Simulation summary

1. rhombohedral ScTi<sub>2</sub>Mo<sub>2</sub>Tc<sub>2</sub> (R-3m, rhombohedral), (0001) slab: DFT (r2SCAN) work function Φ 3.52 eV
2. orthorhombic gallia (Cmc2<sub>1</sub>, orthorhombic): hybrid DFT (HSE06) theoretical min. direct gap 4.32 eV, mass per unit volume 4.28 g/cm^3, formation energy ΔE<sub>cp</sub> relative to the most competing phases 57 meV atom⁻¹; vs observed: Ga2O3 (α, R-3c): density = 6.48 g/cm³ (293 K); Ga2O3 (β, monoclinic, C2/m): smallest direct gap = 4.76 eV
3. orthorhombic ZnBe<sub>3</sub>Se<sub>4</sub> (Pmn2<sub>1</sub>, orthorhombic), Li<sub>Be</sub> defect: the study of a defect (r2SCAN+rVV10, against HSE06's band edges, with one trapped carrier's self-interaction removed) defect formation energy (DFE) with E<sub>F</sub> at the center of the band gap, under defect-favoring growth conditions -0.34 eV
4. Cu2In2Se3S (C2): DFT (r2SCAN) mass per unit volume 5.49 g/cm^3, formation energy ΔE<sub>cp</sub> relative to the most competing phases 2 meV atom⁻¹, cohesive energy 3.47 eV/atom
5. tetragonal NaPd<sub>4</sub> (I4/m, tetragonal), (211) slab: DFT (r2SCAN) surface energy σ 1.08 J m⁻²
6. orthorhombic MnV<sub>2</sub>S<sub>3</sub> (Immm, orthorhombic): DFT (r2SCAN) max. atomic moment 4.26 Bohr magnetons, μ_0M_s 0.00 T, energy gain of the FM state over the most stable alternative spin configuration -146 meV per magnetic atom
7. rhombohedral CsRb<sub>2</sub>Cu<sub>3</sub>(AsO<sub>4</sub>)<sub>2</sub> (R-3m, rhombohedral), (11-20) slab: DFT (r2SCAN) surface energy σ 0.44 J m⁻²
8. K40Cu7AsO16Se8 (Imm2): HSEsol theoretical band-gap energy (incl. SOC) 1.01 eV, mass per unit volume 2.59 g/cm^3, formation energy ΔE<sub>cp</sub> relative to the most competing phases 22 meV atom⁻¹
9. NiCuSb2 (P-3m1), (02-21) surface, no spin: DFT (r2SCAN) surface energy σ 0.75 J m⁻²
10. HgZn2Ge3I12 (Pm): DFT (r2SCAN) mass per unit volume 4.83 g/cm^3, formation energy ΔE<sub>cp</sub> relative to the most competing phases 22 meV atom⁻¹, cohesive energy 2.09 eV/atom
11. tetragonal CuMg<sub>32</sub>V<sub>7</sub>O<sub>40</sub> (P4/m, tetragonal): r2SCAN+U (remark: the magnetic order is undecided) max. atomic moment 2.21 Bohr magnetons, μ_0M_s 0.03 T, energy gain of the FM state over the most stable alternative spin configuration -35 meV per magnetic atom
12. tetragonal zinc orthosilicate (I-42d, tetragonal): DFT (r2SCAN) shear modulus 47 GPa, Young's modulus 127 GPa
13. GdSi62P (R3m), (02-21) surface: DFT (r2SCAN) (remark: may be polar) surface energy σ 1.38 J m⁻²
14. trigonal CsLuAu<sub>2</sub>Sb<sub>2</sub> (P-3m1, trigonal), (0001) slab: DFT (r2SCAN) surface energy σ 0.33 J m⁻²
15. monoclinic pentavanadium octasulfide (C2/m, monoclinic), (20-1) slab: DFT (r2SCAN) r²SCAN adsorption energy E<sub>ads</sub> of molecularly adsorbed H<sub>2</sub>O -0.72 eV
16. trigonal MgGa<sub>2</sub>N<sub>2</sub> (P3m1, trigonal): hybrid DFT (HSE06) theoretical min. direct gap 2.18 eV